Simulation summary

GGA-PBE run on Na6SbPS8 (P-4) finished: directionally averaged hole effective mass (harmonic mean) = 1.197 mₑ, isotropic shear modulus μ (Hill approximation) = 10.61 GPa, polycrystalline Young's modulus (Hill) = 27.45 GPa, highest zone-center phonon frequency of the computed cell = 511.8 cm⁻¹, Na3PS4–Na3SbS4 mixing energy (P-421c endmembers as reference) = 6.396 meV atom⁻¹, Poisson's ratio (Voigt–Reuss–Hill average) = 0.294
DFT-LDA run on Au2AgSn(001) surface (Cmcm), 9.8 Å thin film finished: workfunction = 4.91 eV
GGA-PBEsol run on ordered Ge1.5Si1.5N4 (R3), neutral Ge vacancy, 28 atoms per supercell finished: average outward relaxation of the first-neighbor shell around the defect = -0.016 angstrom, max. displacement of host atoms = 0.139 angstrom
GGA-PBEsol run on FeB-type TiSi (Pnma), (001) surface, 7.4 Å film finished: near-Fermi-level density of states (DOS, window half-width ≈ 0.2 eV) = 1.045 states/eV per atom
GGA-PBEsol run on Hf2ZrTiO8 (I-4) finished: a = 4.999 angstrom, length of lattice vector c = 10.32 angstrom, mass density = 8.039 g/cm^3, mean nearest-neighbor separation = 1.972 angstrom, average nearest-neighbor distance around Hf (CN = 4) = 2.103 angstrom
PET-MAD-S 1.6 (machine-learned potential) run on YSc3AlN5 (Imm2) finished: formation energy per atom = -1.89 eV atom⁻¹
PBE+D3(BJ) run on Fe2AsI (P4mm), two-dimensional crystal, 1-layer-thick film finished: net magnetic moment μ = 1.27 μB per atom
PBE+D3(BJ) run on TaMoSe4 (Cm), sheet, 1 layer finished: near-Fermi-level density of states (DOS, window half-width ≈ 0.2 eV) = 0.609 states/eV per atom